First-principles data

With PBEsol+D3(BJ), we obtain for AlLaCaO₄ (100) (I4mm, #107) (9.3 Å film) a conduction band minimum below the vacuum level of 1.7 eV.